Computed values

We ran r2SCAN+rVV10 on disilazane adsorbed on α-cristobalite SiO2(101) with 4.9 single silanols per nm² (coverage 0.61 per nm², intact) and found that its net Bader charge on the adsorbate is 0.07 e and its vacuum level shift on adsorption is -0.09 eV. We ran rev-vdW-DF2 on Hf(NEtMe)4 adsorbed on bare Pt(111) (coverage 0.60 per nm², intact) and found that its shortest bond from adsorbate Hf to surface Pt is 2.84 Å. We ran scalar-relativistic Hartree-Fock on an isolated pair of neutral V and Os atoms (lowest electronic state found, relative to the separate atoms) (remark: not checked against measurements; lacks spin-orbit coupling, which matters here) and found that its interaction energy (1 Å apart) is 132.8 eV, its interaction energy (1.1 Å apart) is 79.99 eV, its interaction energy (1.2 Å apart) is 48.54 eV, its interaction energy (1.3 Å apart) is 29.76 eV, its interaction energy (1.4 Å apart) is 18.36 eV and its interaction energy (1.5 Å apart) is 11.82 eV. We ran HSE06 on r2SCAN geometries on an O atom (bonded to 2 In and 2 Zn; 3.69 Å from the defect) at an O vacancy (charge +2; the missing O was bonded to 1 In and 2 Ga; nearest metals Ga at 2.6 Å, In at 2.7 Å, Ga at 2.8 Å, Zn at 3.3 Å and Ga at 3.3 Å) in amorphous mixed oxide of indium, gallium and zinc in the atomic proportions 2:1:2 (remark: such values missed their lab check; a learned potential made the glass) and found that its quadrupole coupling C_Q of ¹⁷O is -3.09 MHz. We ran r2SCAN on hydrogen interstitial (H_i) in a-In-Ga-Zn-O with In:Ga:Zn = 5:1:3 (mean over samples) (remark: a learned potential made the glass; not checked against measurements; the RPA puts such levels lower in energy; some of its traps are shallow in r2SCAN, and may ionise in a larger cell) and found that its transition level below conduction band (+1/-1, between each charge's most stable site) is -1.08 eV. We ran LDA on wurtzite AlN with Lu on 33.3% of the cation sites (stress-free, one quasi-random Al32Lu16N48 cell) and found that its static permittivity perpendicular to c (at fixed strain) is 9.63 and its static permittivity along c (at fixed strain) is 12.62. When an isolated system of one neutral potassium atom and one neutral cadmium atom (lowest electronic state found, relative to the separate atoms) is calculated with scalar-relativistic PBE0 (remark: not checked against measurements), the interaction energy (0.25 Å apart) is 9507.7 eV, the interaction energy (0.3 Å apart) is 6348.7 eV, the interaction energy (0.35 Å apart) is 4295.3 eV, the interaction energy (0.4 Å apart) is 3009.3 eV, the interaction energy (0.45 Å apart) is 2180.1 eV and the interaction energy (0.5 Å apart) is 1621.4 eV. We ran ωB97M-V/SMD//B3LYP-D4 on the process HBr + Ta(O)(OH)₂(OTa(O)(OH)₂) → Ta(O)Br(OH)₂ + Ta(O)(OH)₃ in the aqueous phase (undissociated molecules at 1 mol/L in pure water, no explicit solvent) (remark: checked against only a few measurements) and found that its Gibbs energy of reaction at 25 °C is -7.9 kJ/mol and its electronic energy of reaction is -5.0 kJ/mol.